DFT results

Calculations on Hg3STe2 in Cmc21 with GGA-PBEsol yield an E_f of -0.15 eV atom⁻¹.
With r²SCAN, we obtain for Ag4 Au1 Sn1 in Amm2, #38 an E_f of 0.02 eV atom⁻¹.
With r²SCAN, we obtain for In4 Mg1 Mn1 Se8 in R3m, #160 (remark: doubtful: it includes the strain energy of another functional's geometry) an E_f of -0.82 eV atom⁻¹.
Calculations on Ag1 Ga1 Hg2 Se4 in Ama2, #40 with PET-OMat-S (machine-learned potential) yield an E_f of -0.31 eV atom⁻¹.
With rMS-RPBEl, we obtain for Sc1 Sn2 Zr5 in I4/mmm, #139 an E_f of -0.43 eV atom⁻¹.
With LDA, we obtain for Al1 As4 B1 Ga2 in R3m, #160 (remark: doubtful: it includes the strain energy of another functional's geometry) an E_f of -0.14 eV atom⁻¹.
Calculations on ordered MgCo2As0.5P1.5 in Amm2, #38 with MACE-MPA-0 (machine-learned potential) yield an E_f of -0.52 eV atom⁻¹.
With GGA-PBEsol, we obtain for Fe2 Mn1 Pt1 in I4/mmm, #139 (remark: not the ground state) an E_f of 0.02 eV atom⁻¹.
With rVV10, we obtain for ZrTiMo2Ge2 in Pmn21 (remark: doubtful: it includes the strain energy of another functional's geometry) an E_f of -0.43 eV atom⁻¹.
Calculations on Ag1 In2 Mn1 S4 in I-42m, #121 with vdW-DF2 (remark: doubtful: it includes the strain energy of another functional's geometry) yield an E_f of -0.56 eV atom⁻¹.
With HSE, we obtain for Ba5Bi2O2 in C2/m an E_f of -1.76 eV atom⁻¹.
Calculations on Br1 H1 I1 Y1 in R3m, #160 with rev-vdW-DF2 yield an E_f of -1.62 eV atom⁻¹.
With r2SCAN+rVV10, we obtain for S8 V1 Zr3 in R-3m, #166 an E_f of -1.62 eV atom⁻¹.
Calculations on C1 Ge2 Si3 Sn2 in Pm, #6 with SG4 (remark: doubtful: it includes the strain energy of another functional's geometry) yield an E_f of 0.35 eV atom⁻¹.
With GAM, we obtain for ordered Ga0.75Al0.25P0.5Sb0.5 in Pmm2, #25 an E_f of -0.06 eV atom⁻¹.
With r²SCAN, we obtain for ordered LaAl0.75Ga0.25O3 in P-1, #2 an E_f of -3.45 eV atom⁻¹.
Calculations on Au1 Zn5 in P-62m, #189 with MS2 yield an E_f of -0.13 eV atom⁻¹.
Calculations on Bi2 Ga1 Sb1 Te6 in Pm, #6 with r2SCAN+rVV10 yield an E_f of -0.20 eV atom⁻¹.
With r²SCAN, we obtain for Ga3 Rh1 Sn2 Y3 in P-62m, #189 an E_f of -0.80 eV atom⁻¹.
With r2SCAN-L, we obtain for Nb14 Pt1 Sn1 in Cmmm, #65 (remark: doubtful: it includes the strain energy of another functional's geometry) an E_f of -0.11 eV atom⁻¹.
Calculations on NbNiSn in F-43m with MACE-MPA-0 (machine-learned potential) yield an E_f of -0.28 eV atom⁻¹.
With TM, we obtain for Ta1 W8 in I4/mmm, #139 (remark: doubtful: it includes the strain energy of another functional's geometry) an E_f of -0.05 eV atom⁻¹.
With HSE, we obtain for Al1 Au6 Pd2 in C2/m, #12 (remark: doubtful: it includes the strain energy of another functional's geometry) an E_f of -0.27 eV atom⁻¹.
With AM05, we obtain for Ag7 Au1 Ti4 in I4mm, #107 (remark: doubtful: it includes the strain energy of another functional's geometry) an E_f of -0.05 eV atom⁻¹.
Calculations on Rh2NiAl in Fm-3m with GGA-PBEsol yield an E_f of -0.48 eV atom⁻¹.
Calculations on WMo2S4Te2 in Cm with r2SCAN+D3(BJ) yield an E_f of -0.77 eV atom⁻¹.
With SCAN, we obtain for ordered In0.25Ga0.75As0.5Sb0.5 in Cm, #8 (remark: doubtful: it includes the strain energy of another functional's geometry) an E_f of -0.23 eV atom⁻¹.
With SevenNet-0 (machine-learned potential), we obtain for Au2 Ba3 In7 in R-3m, #166 an E_f of -0.48 eV atom⁻¹.
Calculations on Cs1 K1 Na1 P1 in P-3m1, #164 with LDA yield an E_f of -0.42 eV atom⁻¹.
With PET-OMat-S (machine-learned potential), we obtain for a two-dimensional (2D) nanosheet of Ta1 Te5 in Cmcm, #63 (layer number N = 1) (remark: doubtful: it includes the strain energy of another functional's geometry) an E_f of -0.18 eV atom⁻¹.
Calculations on Ge4 In1 Sr2 Zn3 in P-4m2, #115 with HSE (remark: doubtful: it includes the strain energy of another functional's geometry) yield an E_f of -0.34 eV atom⁻¹.
With r²SCAN, we obtain for As1 O12 Sb3 Zn6 in Pc, #7 an E_f of -1.52 eV atom⁻¹.